{"compound": "AgCdGaTe3", "space_group": "Cc", "method": "r²SCAN", "electron effective mass m* [m_0]": 0.07}
{"compound": "C26H8I2F14N2O4", "space_group": "P-1", "method": "HSE06+D3(BJ)", "electron effective mass m* [m_0]": 3.44}
{"compound": "C4H5BrN2O", "space_group": "P-1", "system": "at 1 GPa", "method": "rVV10", "electron effective mass m* [m_0]": 3.19}
{"compound": "Pb₃STe₂", "space_group": "Immm, #71", "method": "r²SCAN", "remark": "doubtful", "electron effective mass m* [m_0]": 0.17}
{"compound": "ordered In₀.₂Sc₀.₈N", "space_group": "R-3m, #166", "method": "r²SCAN", "electron effective mass m* [m_0]": 0.41}
{"compound": "NbLu₂LiO₆", "space_group": "P2₁/c, #14", "system": "(010) in-plane biaxial strain of +1.6%", "method": "r2SCAN+SOC", "electron effective mass m* [m_0]": 1.46}
{"compound": "LaSeBr", "space_group": "Pnma, #62", "method": "MVS", "electron effective mass m* [m_0]": 1.01}
{"compound": "scheelite-type lanthanum arsenate", "system": "constrained to the LaSbO₄ lattice", "method": "r²SCAN", "electron effective mass m* [m_0]": 0.67}